Calculated properties

lithium tetrafluoroborate (LiBF₄) [I-4] / r²SCAN+rVV10 / magnetization M 0.00 Bohr magnetons per atom
PdTeIBr [P-1] / r²SCAN+rVV10 / magnetization M 0.00 Bohr magnetons per atom
YBiO₂Cl₂ [P2₁/m] / r²SCAN+D4 / magnetization M 0.00 Bohr magnetons per atom
MoIn₅Se₂ [P-3m1] / r²SCAN+rVV10 / magnetization M 0.00 Bohr magnetons per atom
CsBTeS [C2/m] / r²SCAN+rVV10 / magnetization M 0.00 Bohr magnetons per atom
BeNF₇ [Cmc2₁] / optB86b-vdW / magnetization M 0.00 Bohr magnetons per atom
YRu₂SiC [Cmcm] / GGA-PBEsol / magnetization M 0.00 Bohr magnetons per atom
KAgMgTe₂ [P2/m] / r²SCAN+rVV10 / magnetization M 0.00 Bohr magnetons per atom
KAlSi₂O₆ [P2₁] / r²SCAN / magnetization M 0.00 Bohr magnetons per atom
MgIn2 [Pnma] / r²SCAN / magnetization M 0.00 Bohr magnetons per atom
(BrCl)₂(BrF₃) [Cm] / r²SCAN+rVV10 / magnetization M 0.00 Bohr magnetons per atom
Sc₃As₂S [I4/mmm] / r²SCAN / magnetization M 0.00 Bohr magnetons per atom
HfOsSi [F-43m] / r²SCAN / magnetization M 0.00 Bohr magnetons per atom
TaSeI [P6₃mc] / r²SCAN+rVV10 / magnetization M 0.00 Bohr magnetons per atom
Sr₂Ni₅Si₃ [P-3m1] / r²SCAN+rVV10 / magnetization M 0.00 Bohr magnetons per atom
tungsten dioxydiiodide (WO₂I₂) [I4/mmm] / optB86b-vdW / magnetization M 0.00 Bohr magnetons per atom